With HISS, we obtain for H_i in a-In-Ga-Zn-O (In:Ga:Zn = 1:2:1) (mean value over the sites) (remark: a learned potential made the glass; leaves out levels buried in the valence band, so may be too shallow) a filled Kohn-Sham level of H relative to the conduction band minimum, charge -1 of -3.14 eV.

With DFT-HSE06, we obtain for H at an interstitial site in amorphous Ga-Zn oxide (Ga:Zn = 1:5 at. ratio) (site-averaged (3 sites), 1 Zn around each site) (remark: a learned potential made the glass; probably too shallow; leaves out levels buried in the valence band) a filled Kohn-Sham level of H relative to the conduction band minimum, charge -1 of -2.28 eV.

With HISS, we obtain for interstitial H in amorphous In-Ga oxide (In:Ga = 2:1) (mean over sites) (remark: a learned potential made the glass; leaves out levels buried in the valence band, so may be too shallow) a filled Kohn-Sham level of H relative to the conduction band minimum, charge -1 of -2.75 eV.

Calculations on interstitial H in amorphous In-Ga-Zn oxide (In:Ga:Zn = 1:1:2) (mean over sites) with DD-PBE0 (remark: a learned potential made the glass; leaves out levels buried in the valence band, so may be too shallow) yield a filled Kohn-Sham level of H relative to the conduction band minimum, charge -1 of -2.95 eV.